Relaxed structures from a DFT study of interstitial Cr at the Frank partial of vacancy type in Si (Fd-3m)

They can include metastable forms and reference structures, such as a clean host or a free molecule. Learned potentials proposed many of the starting structures, and made any amorphous part.

The defect in the dipole's cell (CrSi616, charge +1, net moment 3 μB), relaxed in r2SCAN:
617
Lattice="21.269 -20.057 -2.2998 19.0102 20.057 1.6686 0 0 15.3992" pbc="T T T"
Si 34.009 -6.059 -0.568
Si 34.008 -3.656 -0.579
Si 36.24 -2.788 -0.599
Si 31.849 -7.101 -0.536
Si 29.461 -3.706 -0.55
Si 22.985 -11.082 -0.356
Si 29.7 -10.636 -0.437
Si 25.212 -10.254 -0.385
Si 25.21 -7.922 -0.384
Si 20.737 -7.294 -0.353
Si 27.397 -7.03 -0.418
Si 20.735 -4.984 -0.351
Si 27.345 -4.726 -0.415
Si 22.94 -4.218 -0.362
Si 18.629 -1.135 -0.381
Si 18.408 -17.279 -0.313
Si 20.683 -16.537 -0.329
Si 20.711 -14.191 -0.326
Si 22.966 -13.423 -0.35
Si 16.19 -13.287 -0.284
Si 16.199 -10.929 -0.283
Si 18.479 -10.327 -0.32
Si 18.497 -8.009 -0.331
Si 14.015 -6.863 -0.287
Si 14.035 -4.531 -0.326
Si 16.344 -4.162 -0.343
Si 22.866 -1.925 -0.329
Si 25.011 -1.136 -0.278
Si 11.753 -9.684 -0.183
Si 11.723 -7.3 -0.155
Si 7.342 -6.037 -0.077
Si 28.894 0.295 -0.057
Si 7.376 -3.625 -0.036
Si 9.649 -2.879 -0.041
Si 0.534 0.387 0.037
Si 2.787 -0.383 0.055
Si 7.297 0.431 0.14
Si 9.537 -0.353 0.25
Si 32.858 -2.862 1.331
Si 13.198 -1.364 1.272
Si 32.932 -0.401 1.257
Si 39.662 -0.382 1.325
Si 37.411 0.394 1.314
Si 30.713 -6.407 1.408
Si 30.723 -3.99 1.402
Si 15.48 -1.138 1.426
Si 30.776 0.578 1.357
Si 32.905 3.734 1.407
Si 32.929 6.139 1.428
Si 26.377 -10.921 1.539
Si 28.567 -9.942 1.507
Si 28.595 -7.565 1.507
Si 26.294 -3.948 1.542
Si 19.665 -1.915 1.542
Si 15.447 1.125 1.523
Si 30.641 3.056 1.488
Si 28.551 7.397 1.505
Si 28.512 9.78 1.528
Si 21.833 -17.295 1.595
Si 24.097 -16.506 1.583
Si 17.301 -14.117 1.634
Si 24.119 -14.147 1.574
Si 19.578 -13.428 1.605
Si 26.353 -13.29 1.55
Si 19.604 -11.089 1.602
Si 21.857 -10.336 1.575
Si 21.874 -8.004 1.573
Si 15.105 -7.73 1.632
Si 17.396 -7.23 1.596
Si 24.1 -7.181 1.551
Si 17.423 -4.933 1.582
Si 24.1 -4.854 1.563
Si 19.645 -4.221 1.574
Si 12.962 -3.645 1.598
Si 21.822 -1.156 1.586
Si 21.838 1.147 1.602
Si 17.557 1.946 1.593
Si 24.02 1.902 1.632
Si 23.963 4.182 1.606
Si 26.26 4.558 1.559
Si 26.272 6.906 1.571
Si 21.777 8.045 1.64
Si 21.787 10.365 1.646
Si 24.063 11.005 1.615
Si 24.076 13.362 1.63
Si 12.83 -10.612 1.725
Si 15.105 -10.072 1.65
Si 26.092 -1.646 1.706
Si 17.363 4.224 1.669
Si 12.77 4.403 1.739
Si 19.562 5.005 1.65
Si 19.541 7.313 1.666
Si 14.98 7.797 1.713
Si 15.007 10.158 1.721
Si 17.232 11.04 1.688
Si 17.256 13.393 1.693
Si 19.51 14.188 1.669
Si 19.533 16.538 1.681
Si 21.808 17.294 1.669
Si 8.401 -6.976 1.831
Si 10.648 -6.35 1.794
Si 10.655 -3.936 1.841
Si 12.794 6.779 1.757
Si 10.552 10.555 1.779
Si 3.951 -3.542 1.918
Si 6.225 -2.798 1.906
Si 10.688 3.127 1.936
Si 6.214 3.641 1.943
Si 6.224 6.031 1.918
Si 8.406 7.021 1.885
Si 6.173 -0.39 2.039
Si 27.825 -0.104 2.044
Si 3.929 0.401 1.993
Si 3.973 2.79 1.955
Si 10.563 0.666 2.233
Si 29.797 -0.741 3.134
Si 12.616 -0.122 3.14
Si 36.241 -2.791 3.25
Si 36.281 -0.395 3.236
Si 34.05 0.414 3.213
Si 31.852 -7.109 3.33
Si 34.009 -6.059 3.28
Si 34.003 -3.655 3.262
Si 29.616 -3.204 3.308
Si 34.012 2.838 3.311
Si 36.282 3.575 3.291
Si 29.705 -10.644 3.423
Si 27.466 -6.835 3.435
Si 16.492 -1.894 3.366
Si 14.234 1.578 3.438
Si 29.616 4.063 3.408
Si 29.615 6.462 3.423
Si 31.864 7.06 3.371
Si 18.411 -17.277 3.542
Si 20.687 -16.53 3.525
Si 20.72 -14.18 3.525
Si 22.978 -13.399 3.502
Si 23.009 -11.048 3.495
Si 18.467 -10.34 3.531
Si 25.241 -10.187 3.467
Si 18.485 -8.021 3.52
Si 25.274 -7.829 3.467
Si 20.724 -7.305 3.5
Si 20.723 -4.997 3.5
Si 14.037 -4.531 3.523
Si 27.508 -4.454 3.451
Si 16.346 -4.161 3.505
Si 22.924 -4.23 3.493
Si 22.775 -1.946 3.542
Si 18.644 -1.138 3.461
Si 18.619 1.163 3.491
Si 20.779 1.926 3.523
Si 27.324 3.678 3.502
Si 22.883 4.95 3.543
Si 22.891 7.254 3.548
Si 25.175 7.777 3.505
Si 25.163 10.127 3.517
Si 27.432 10.697 3.468
Si 16.17 -13.312 3.566
Si 16.185 -10.949 3.568
Si 14.015 -6.864 3.562
Si 24.886 -1.134 3.616
Si 24.925 1.139 3.633
Si 13.976 3.859 3.636
Si 20.669 4.233 3.56
Si 16.164 4.814 3.604
Si 16.151 7.141 3.627
Si 18.375 7.995 3.596
Si 18.387 10.328 3.605
Si 20.638 11.103 3.575
Si 20.66 13.442 3.587
Si 16.108 14.134 3.623
Si 22.935 14.156 3.559
Si 16.12 16.499 3.624
Si 18.379 17.299 3.61
Si 11.75 -9.688 3.666
Si 11.723 -7.303 3.693
Si 11.657 7.467 3.696
Si 11.692 9.853 3.698
Si 13.863 10.875 3.653
Si 13.884 13.254 3.652
Si 7.34 -6.036 3.769
Si 7.374 -3.624 3.812
Si 9.647 -2.879 3.807
Si 27.21 1.368 3.777
Si 9.55 6.297 3.808
Si 2.783 -0.381 3.908
Si 0.529 0.388 3.894
Si 7.353 2.862 3.871
Si 9.54 3.871 3.855
Si 7.295 0.431 3.991
Si 9.537 -0.353 4.1
Si 13.21 -1.364 5.12
Si 32.947 -0.428 5.125
Si 30.722 0.356 5.076
Si 30.737 -3.943 5.232
Si 32.892 -2.874 5.202
Si 39.656 -0.383 5.186
Si 37.404 0.394 5.181
Si 28.564 -9.917 5.347
Si 28.601 -7.528 5.346
Si 30.71 -6.37 5.254
Si 15.493 -1.139 5.274
Si 30.6 2.927 5.269
Si 32.867 3.672 5.25
Si 32.905 6.094 5.279
Si 21.836 -17.294 5.445
Si 24.098 -16.502 5.432
Si 24.123 -14.141 5.423
Si 26.354 -13.28 5.397
Si 26.382 -10.906 5.385
Si 21.862 -10.325 5.423
Si 21.885 -7.992 5.419
Si 17.389 -7.236 5.447
Si 24.113 -7.152 5.395
Si 17.417 -4.939 5.432
Si 24.12 -4.823 5.407
Si 19.637 -4.226 5.426
Si 26.309 -3.871 5.388
Si 12.963 -3.643 5.445
Si 19.636 -1.92 5.41
Si 15.465 1.125 5.352
Si 17.579 1.943 5.408
Si 26.246 4.577 5.428
Si 26.257 6.918 5.428
Si 28.539 7.398 5.357
Si 28.508 9.779 5.381
Si 24.063 10.998 5.444
Si 17.297 -14.121 5.483
Si 19.576 -13.425 5.454
Si 19.607 -11.086 5.45
Si 15.098 -10.08 5.499
Si 15.099 -7.736 5.482
Si 21.782 -1.154 5.468
Si 21.749 1.147 5.484
Si 23.899 1.906 5.543
Si 17.366 4.219 5.511
Si 23.949 4.184 5.475
Si 19.564 4.999 5.49
Si 19.544 7.308 5.507
Si 21.78 8.038 5.477
Si 21.787 10.359 5.488
Si 17.232 11.041 5.536
Si 17.255 13.395 5.543
Si 24.075 13.358 5.469
Si 19.51 14.189 5.517
Si 19.532 16.539 5.531
Si 21.806 17.296 5.518
Si 12.823 -10.622 5.572
Si 10.648 -6.347 5.641
Si 26.093 -1.573 5.553
Si 12.772 4.403 5.587
Si 12.795 6.778 5.605
Si 14.98 7.798 5.561
Si 15.007 10.159 5.57
Si 10.556 10.55 5.638
Si 8.4 -6.968 5.678
Si 10.656 -3.933 5.689
Si 8.409 7.016 5.74
Si 3.949 -3.543 5.765
Si 6.224 -2.799 5.755
Si 3.926 0.399 5.847
Si 3.974 2.789 5.807
Si 10.689 3.127 5.784
Si 6.215 3.639 5.795
Si 6.226 6.028 5.772
Si 6.171 -0.391 5.89
Si 27.691 0.149 5.857
Si 10.569 0.666 6.081
Si 29.659 -0.688 6.905
Si 12.626 -0.116 6.983
Si 34.015 -6.06 7.136
Si 34.021 -3.66 7.128
Si 29.57 -3.172 7.128
Si 36.249 -2.792 7.11
Si 36.257 -0.395 7.106
Si 34.012 0.407 7.091
Si 36.271 3.571 7.141
Si 31.854 -7.1 7.166
Si 16.488 -1.895 7.228
Si 33.997 2.827 7.163
Si 29.603 4.009 7.214
Si 31.853 7.047 7.215
Si 22.978 -13.397 7.349
Si 23.011 -11.045 7.342
Si 29.705 -10.635 7.26
Si 25.241 -10.183 7.313
Si 25.274 -7.824 7.311
Si 20.728 -7.301 7.346
Si 27.463 -6.827 7.277
Si 20.727 -4.994 7.348
Si 27.498 -4.447 7.29
Si 22.93 -4.223 7.339
Si 18.637 -1.137 7.334
Si 18.558 1.162 7.349
Si 14.253 1.579 7.274
Si 29.609 6.43 7.253
Si 25.155 7.814 7.342
Si 27.428 10.708 7.314
Si 18.409 -17.278 7.389
Si 20.687 -16.53 7.372
Si 20.72 -14.18 7.373
Si 16.166 -13.312 7.414
Si 16.184 -10.948 7.416
Si 18.468 -10.338 7.379
Si 18.488 -8.019 7.368
Si 14.013 -6.862 7.41
Si 14.033 -4.53 7.372
Si 16.34 -4.161 7.354
Si 22.787 -1.94 7.406
Si 20.698 1.934 7.388
Si 27.298 3.713 7.376
Si 20.65 4.241 7.415
Si 16.167 4.813 7.449
Si 22.863 4.965 7.399
Si 22.877 7.267 7.401
Si 18.378 7.993 7.439
Si 25.154 10.153 7.359
Si 20.639 11.102 7.419
Si 20.66 13.442 7.434
Si 22.934 14.155 7.402
Si 11.749 -9.682 7.511
Si 11.721 -7.299 7.541
Si 24.896 -1.114 7.481
Si 24.845 1.154 7.524
Si 13.981 3.856 7.481
Si 16.154 7.14 7.473
Si 11.661 7.461 7.547
Si 18.388 10.327 7.452
Si 13.866 10.875 7.503
Si 13.885 13.256 7.502
Si 16.109 14.134 7.474
Si 16.118 16.498 7.475
Si 18.377 17.298 7.461
Si 7.341 -6.034 7.619
Si 11.698 9.846 7.55
Si 7.376 -3.623 7.662
Si 9.649 -2.878 7.656
Si 27.112 1.427 7.739
Si 7.355 2.859 7.721
Si 9.543 3.866 7.705
Si 9.555 6.29 7.659
Si 2.78 -0.385 7.762
Si 0.524 0.387 7.751
Si 7.3 0.429 7.838
Si 9.54 -0.353 7.947
Si 30.573 0.388 8.913
Si 30.714 -3.946 9.045
Si 32.865 -2.877 9.048
Si 13.2 -1.359 8.969
Si 32.839 -0.429 8.986
Si 39.644 -0.384 9.043
Si 37.382 0.393 9.043
Si 30.704 -6.375 9.084
Si 15.48 -1.136 9.127
Si 30.573 2.952 9.119
Si 32.854 3.673 9.098
Si 32.898 6.097 9.126
Si 26.354 -13.283 9.242
Si 26.381 -10.911 9.229
Si 28.564 -9.924 9.187
Si 28.599 -7.54 9.182
Si 24.115 -7.151 9.241
Si 26.314 -3.871 9.238
Si 15.446 1.128 9.213
Si 26.21 4.669 9.25
Si 28.534 7.407 9.185
Si 28.508 9.787 9.22
Si 21.836 -17.294 9.293
Si 24.098 -16.503 9.28
Si 17.298 -14.117 9.329
Si 24.122 -14.142 9.269
Si 19.577 -13.424 9.3
Si 19.608 -11.084 9.298
Si 21.864 -10.323 9.27
Si 15.104 -10.07 9.346
Si 21.887 -7.989 9.265
Si 15.102 -7.728 9.329
Si 17.393 -7.231 9.294
Si 17.415 -4.934 9.279
Si 24.121 -4.819 9.254
Si 19.634 -4.224 9.272
Si 12.963 -3.64 9.295
Si 19.661 -1.919 9.274
Si 21.817 -1.153 9.344
Si 21.674 1.146 9.333
Si 17.554 1.949 9.275
Si 23.929 4.203 9.333
Si 19.555 5.009 9.345
Si 26.238 6.988 9.262
Si 21.772 8.05 9.33
Si 21.784 10.369 9.338
Si 24.057 11.016 9.29
Si 24.073 13.37 9.316
Si 12.828 -10.604 9.418
Si 26.148 -1.558 9.395
Si 23.8 1.927 9.396
Si 17.358 4.226 9.365
Si 12.777 4.394 9.434
Si 19.537 7.316 9.36
Si 14.985 7.795 9.41
Si 15.011 10.158 9.42
Si 17.235 11.039 9.386
Si 17.256 13.393 9.394
Si 19.511 14.186 9.368
Si 19.529 16.537 9.383
Si 21.805 17.291 9.37
Si 8.403 -6.969 9.529
Si 10.649 -6.344 9.491
Si 10.656 -3.931 9.539
Si 12.802 6.769 9.452
Si 10.557 10.556 9.479
Si 3.952 -3.546 9.617
Si 6.226 -2.8 9.605
Si 10.692 3.122 9.633
Si 6.216 3.641 9.642
Si 6.227 6.031 9.617
Si 8.409 7.021 9.582
Si 6.176 -0.392 9.738
Si 3.934 0.399 9.693
Si 3.976 2.789 9.655
Si 27.675 0.228 9.835
Si 10.566 0.664 9.931
Si 29.623 -0.748 10.837
Si 12.618 -0.119 10.84
Si 31.857 -7.127 10.988
Si 34.005 -6.061 10.985
Si 33.987 -3.654 10.984
Si 29.563 -3.23 10.965
Si 36.225 -2.793 10.963
Si 36.205 -0.395 10.959
Si 33.931 0.408 10.953
Si 33.995 2.837 11.008
Si 36.272 3.571 10.984
Si 29.597 4.078 11.047
Si 29.705 -10.649 11.1
Si 27.458 -6.864 11.116
Si 27.481 -4.493 11.135
Si 16.48 -1.894 11.074
Si 14.242 1.579 11.139
Si 29.607 6.479 11.092
Si 31.859 7.071 11.06
Si 18.407 -17.277 11.235
Si 20.685 -16.531 11.22
Si 20.718 -14.182 11.221
Si 22.976 -13.403 11.197
Si 23.006 -11.053 11.19
Si 18.478 -10.325 11.227
Si 25.237 -10.198 11.158
Si 18.494 -8.009 11.216
Si 25.266 -7.844 11.155
Si 20.732 -7.296 11.193
Si 20.72 -4.988 11.192
Si 14.036 -4.527 11.222
Si 16.344 -4.16 11.206
Si 22.921 -4.227 11.182
Si 18.627 -1.133 11.177
Si 18.544 1.166 11.211
Si 27.276 3.896 11.184
Si 25.143 7.857 11.187
Si 25.148 10.184 11.207
Si 27.431 10.706 11.164
Si 16.191 -13.28 11.261
Si 16.199 -10.925 11.264
Si 14.017 -6.858 11.26
Si 22.869 -1.939 11.275
Si 24.739 1.145 11.346
Si 20.68 1.945 11.255
Si 13.976 3.858 11.337
Si 20.645 4.251 11.268
Si 16.162 4.814 11.304
Si 22.856 4.983 11.257
Si 16.153 7.141 11.327
Si 22.872 7.284 11.254
Si 18.376 7.994 11.296
Si 18.388 10.327 11.306
Si 20.639 11.103 11.274
Si 20.661 13.442 11.286
Si 16.11 14.132 11.327
Si 22.937 14.151 11.258
Si 16.116 16.498 11.335
Si 18.376 17.296 11.317
Si 11.756 -9.674 11.362
Si 11.725 -7.292 11.392
Si 25.011 -1.121 11.357
Si 11.664 7.455 11.389
Si 11.702 9.838 11.388
Si 13.867 10.872 11.354
Si 13.887 13.254 11.356
Si 7.343 -6.037 11.471
Si 7.376 -3.625 11.513
Si 9.649 -2.879 11.507
Si 9.555 6.289 11.502
Si 2.789 -0.385 11.606
Si 0.537 0.387 11.592
Si 26.924 1.681 11.601
Si 7.356 2.859 11.568
Si 9.543 3.865 11.551
Si 7.299 0.429 11.688
Si 9.539 -0.353 11.799
Si 13.197 -1.362 12.823
Cr 28.336 0.088 12.816
Si 30.616 0.629 12.763
Si 30.716 -6.441 12.913
Si 30.71 -4.036 12.873
Si 32.825 -2.885 12.918
Si 32.779 -0.417 12.891
Si 39.657 -0.383 12.873
Si 37.402 0.394 12.863
Si 30.648 3.096 12.935
Si 32.915 3.754 12.937
Si 28.565 -9.95 13.031
Si 28.589 -7.576 13.027
Si 15.478 -1.137 12.977
Si 32.93 6.153 12.973
Si 28.543 7.414 13.05
Si 21.834 -17.296 13.141
Si 24.097 -16.506 13.128
Si 24.118 -14.148 13.119
Si 26.352 -13.293 13.091
Si 19.603 -11.09 13.148
Si 26.375 -10.925 13.078
Si 21.855 -10.341 13.12
Si 21.87 -8.012 13.115
Si 17.398 -7.228 13.145
Si 24.096 -7.203 13.089
Si 17.421 -4.932 13.132
Si 24.072 -4.883 13.096
Si 19.641 -4.223 13.125
Si 26.253 -3.986 13.07
Si 12.963 -3.643 13.147
Si 19.655 -1.918 13.106
Si 15.448 1.127 13.073
Si 17.557 1.949 13.144
Si 26.215 4.777 13.097
Si 26.229 7.069 13.115
Si 28.517 9.792 13.076
Si 17.301 -14.112 13.18
Si 19.578 -13.428 13.151
Si 15.11 -10.065 13.198
Si 15.107 -7.724 13.181
Si 21.805 -1.147 13.164
Si 21.667 1.153 13.194
Si 17.357 4.226 13.22
Si 23.948 4.213 13.173
Si 19.554 5.008 13.202
Si 19.539 7.315 13.216
Si 21.774 8.052 13.189
Si 21.785 10.371 13.194
Si 17.234 11.038 13.238
Si 24.062 11.005 13.159
Si 17.258 13.392 13.245
Si 24.075 13.362 13.176
Si 19.512 14.186 13.219
Si 19.535 16.535 13.233
Si 21.809 17.291 13.22
Si 12.834 -10.597 13.271
Si 10.65 -6.347 13.343
Si 26.309 -1.677 13.276
Si 23.794 1.934 13.26
Si 12.772 4.401 13.288
Si 12.796 6.776 13.306
Si 14.982 7.796 13.263
Si 15.009 10.156 13.272
Si 10.559 10.536 13.315
Si 8.403 -6.971 13.38
Si 10.656 -3.933 13.391
Si 8.41 7.013 13.427
Si 3.953 -3.546 13.468
Si 6.227 -2.8 13.456
Si 3.934 0.399 13.541
Si 3.975 2.788 13.503
Si 10.688 3.127 13.485
Si 6.215 3.638 13.49
Si 6.226 6.026 13.463
Si 6.176 -0.391 13.588
Si 10.564 0.667 13.782
Si 28.64 -1.694 14.178
Si 27.138 1.633 14.313
Si 12.615 -0.119 14.691
Si 36.263 -0.392 14.778
Si 34.027 0.433 14.754
Si 36.277 3.578 14.837
Si 16.481 -1.896 14.921
Si 34 2.857 14.855
Si 27.326 3.844 14.939
Si 29.65 4.063 14.932
Si 31.873 7.08 14.915
Si 14.237 1.579 14.993
Si 29.629 6.469 14.96
Si 27.433 10.704 15.019
Si 24.996 1.126 15.065
Si 18.565 1.164 15.075
Si 20.708 1.938 15.131
Si 20.656 4.245 15.119
Si 22.869 4.976 15.1
Si 22.879 7.276 15.108
Si 25.158 7.825 15.084
Si 18.376 7.994 15.148
Si 25.156 10.161 15.084
Si 20.639 11.103 15.128
Si 20.662 13.442 15.138
Si 22.937 14.151 15.112
Si 13.975 3.859 15.188
Si 16.162 4.814 15.157
Si 16.152 7.141 15.179
Si 11.658 7.465 15.244
Si 11.693 9.851 15.244
Si 18.388 10.327 15.157
Si 13.863 10.874 15.203
Si 13.883 13.254 15.202
Si 16.108 14.133 15.173
Si 16.118 16.498 15.176
Si 18.378 17.297 15.16
Si 7.353 2.862 15.42
Si 9.54 3.87 15.404
Si 9.55 6.296 15.356
